Calculated properties

## bare NiAl(110), surface Al atom (bonded to 6 Ni and 4 Al, and to O of the adsorbate; 0.1 Å above the adsorbate-free surface's top heavy atom; one of 4 alike) beside reacted O2 (split into 2 × O (on Al and Ni)), coverage 1.08 per nm²
RPBE ΔSCF on r2SCAN+rVV10 geometries results
remark: its lab check passed, but had no case like this; other products may be lower
Al 2p3/2 CLS relative to the substrate component: 0.27 eV

## clean (0001)-oriented α-Al2O3 surface, surface Al atom (bonded to 3 O, and to O of the adsorbate; 0.3 Å above the adsorbate-free surface's top heavy atom) beside intact adsorbed MoOCl4, coverage 0.73 × 10¹⁴ cm⁻²
HSE06 ΔSCF on r2SCAN+rVV10 geometries results
remark: its lab check passed, but had no case like this; partly dissociated, with a bond stretched by over 18%; a bond of the surface opens
Al 2p3/2 CLS relative to the substrate component: 0.22 eV

## α-cristobalite SiO2(101) with 4.9 single silanols per nm², Al atom (bonded to 3 F, and to O of the surface) of intact adsorbed AlF3, coverage 0.61 per nm²
PBEsol ΔSCF on r2SCAN+rVV10 geometries results
remark: not checked against measurements
Al 2p3/2 chemical shift referenced to the aluminum atom bonded to 3 F in the free AlF3 molecule: -2.41 eV

## clean AlN(10-10), surface Al atom (bonded to 3 N, and to C of the adsorbate; 0.1 Å above the adsorbate-free surface's top heavy atom) beside intact adsorbed GaMe3, coverage 1.08 × 10¹⁴ cm⁻²
HSE06 ΔSCF on r2SCAN+rVV10 geometries results
remark: its lab check passed, but had no case like this; partly dissociated, with a bond stretched by over 18%; at best metastable, as a reacted form is lower
Al 2p3/2 CLS relative to the substrate component: 0.05 eV

## adsorbate-free Rh (111) facet, Al atom (bonded to H and 2 C, and to 3 Rh of the surface) of intact adsorbed AlHMe2, coverage 1.01 × 10¹⁴ cm⁻²
RPBE ΔSCF on r2SCAN+rVV10 geometries results
remark: not checked against measurements; at best metastable, as a reacted form is lower
core-level Al 2p3/2 binding-energy shift (relative to Al bonded to H and 2 C in gaseous AlHMe2, after adding the adsorbate-free surface's work function): -1.95 eV

## clean RuAl(110), surface Al atom (bonded to 6 Ru and 3 Al, and to S of the adsorbate; level with the adsorbate-free surface's top heavy atom) beside reacted H2S (split into S (on Al and Ru) and 2 × H (on Ru)), coverage 1.00 × 10¹⁴ cm⁻²
RPBE ΔSCF on r2SCAN+rVV10 geometries results
remark: its lab check passed, but had no case like this; other products may be lower
Al 2p3/2 CLS relative to the substrate component: 0.50 eV

## (0001) face of beta-Si3N4 bearing 6.0 NH2 and 6.0 NH species per square nanometre, Al atom (in AlCl2; bonded to 2 Cl, and to 3 N of the surface) of the adsorbed product of the step N-H* + AlCl3 → N-AlCl2* + HCl, coverage 0.67 × 10¹⁴ cm⁻²
r2SCAN ΔSCF on r2SCAN+rVV10 geometries results
remark: not checked against measurements; the product may have lower forms
Al 2p3/2 chemical shift referenced to the aluminum atom bonded to 3 Cl in the free AlCl3 molecule: -4.24 eV
Al 2p3/2 initial-state shift vs. Al bound to 3 Cl in AlCl3(g): -2.78 eV
Al 2p3/2 BE shift due to final-state effects, referenced to Al with 3 bonded Cl neighbors in AlCl3 vapor: -1.46 eV